When Cu_1 on Ru(0001) is calculated with DFT-PBEsol (remark: the same calculation in r2SCAN+rVV10 missed its lab check on metal adatoms), the energy change on adsorbing an isolated atom on the surface (negative if bound) is -3.622 eV.

We ran DFT-PBEsol on a single Cu adatom on W(110) with Mo in a quarter of its top layer (remark: the same calculation in r2SCAN+rVV10 missed its lab check on metal adatoms; the added element's arrangement is assumed) and found that its energy change on adsorbing an isolated atom on the surface (negative if bound) is -3.876 eV.

We ran DFT-PBEsol on a single H adatom on Ir(111) (remark: not checked against measurements) and found that its energy change on adsorbing an isolated atom on the surface (negative if bound) is -2.875 eV.

When a single W adatom on Cu(100) with Al in a quarter of its top layer is calculated with DFT-PBEsol (remark: the same calculation in r2SCAN+rVV10 missed its lab check on metal adatoms; the adatom is metastable, as it's lower once it enters or rearranges the surface; functionals disagree on its spin; the added element's arrangement is assumed), the energy change on adsorbing an isolated atom on the surface (negative if bound) is -4.223 eV.

We ran RPBE on Ag_1 on Ni(111) (remark: the same calculation in r2SCAN+rVV10 missed its lab check on metal adatoms) and found that its energy change on adsorbing an isolated atom on the surface (negative if bound) is -1.971 eV.

When a single Co adatom on Mo(110) covered by one pseudomorphic Ag layer is calculated with RPBE (remark: the same calculation in r2SCAN+rVV10 missed its lab check on metal adatoms; the clean slab's structure differs between functionals; the added element's arrangement is assumed), the energy change on adsorbing an isolated atom on the surface (negative if bound) is -2.137 eV.

When a single Rh adatom on Ta(110) is calculated with RPBE (remark: the same calculation in r2SCAN+rVV10 missed its lab check on metal adatoms), the energy change on adsorbing an isolated atom on the surface (negative if bound) is -6.173 eV.

We ran DFT-PBEsol on a single Cu adatom on bare α-quartz SiO2(0001), closed by siloxane bridges (remark: the same calculation in r2SCAN+rVV10 missed its lab check on metal adatoms) and found that its energy change on adsorbing an isolated atom on the surface (negative if bound) is -0.104 eV.

When a single Cu adatom on Co(0001) with Ti in a quarter of its top layer is calculated with RPBE (remark: the same calculation in r2SCAN+rVV10 missed its lab check on metal adatoms; the added element's arrangement is assumed), the energy change on adsorbing an isolated atom on the surface (negative if bound) is -2.906 eV.

When a single Au adatom on uncoated GaN(10-10) is calculated with r²SCAN+rVV10 (remark: this method missed its lab check on metal adatoms), the energy change on adsorbing an isolated atom on the surface (negative if bound) is -2.296 eV.

We ran DFT-PBEsol on Pt/Ru(2 ML)/Pt(111) with the overlayer pseudomorphic, single adatom (remark: the same calculation in r2SCAN+rVV10 missed its lab check on metal adatoms; the added element's arrangement is assumed) and found that its energy change on adsorbing an isolated atom on the surface (negative if bound) is -5.965 eV.

When In/graphene (single adatom) is calculated with DFT-PBEsol (remark: the same calculation in r2SCAN+rVV10 missed its lab check on metal adatoms), the energy change on adsorbing an isolated atom on the surface (negative if bound) is -0.958 eV.

When Pt_1 on Rh(100) is calculated with DFT-PBEsol (remark: the same calculation in r2SCAN+rVV10 missed its lab check on metal adatoms), the energy change on adsorbing an isolated atom on the surface (negative if bound) is -5.965 eV.

When a single Ti adatom on bare TiC(100) is calculated with r²SCAN+rVV10 (remark: this method missed its lab check on metal adatoms), the energy change on adsorbing an isolated atom on the surface (negative if bound) is -3.756 eV.

When a lone Al atom adsorbed on H-covered Si(100)-2×1 (two H per dimer, one on each Si atom) is calculated with HSE06+D3(BJ)//r²SCAN+rVV10 (remark: the same calculation in r2SCAN+rVV10 missed its lab check on metal adatoms), the energy change on adsorbing an isolated atom on the surface (negative if bound) is -1.329 eV.

We ran RPBE on a single C atom adsorbed on the pristine β-Mo2N(001) surface (remark: not checked against measurements) and found that its energy change on adsorbing an isolated atom on the surface (negative if bound) is -7.564 eV.